crystal  symmetry  system  theory  remark  result
ordered Mg$_{0.5}$Zn$_{0.5}$O  R$\bar{3}$m  neutral V$_\text{Mg}$, 64-atom supercell, referenced to the pure elements  PBEsol+D3(BJ)  doubtful: it includes the strain energy of another functional's geometry  E$_{form}$ 7.57 eV
iron rhodium  -  slab model of the (110) surface, thickness ≈ 10 Å, Zr substituted for the outermost Fe  GGA-PBEsol  -  calculated band gap 0.00 eV
TaSi4C5  P3m1  N substituting for C (site 5 of 5), 1 in 20  PET-OMAD-S (machine-learned potential)  -  substitutional energy -1.15 eV
ordered Cd$_{0.2}$Zn$_{0.8}$Se  I$\bar{4}$m2  (100) face, 8.0 Å slab  LDA  -  γ$_{surf}$ 0.49 J/m2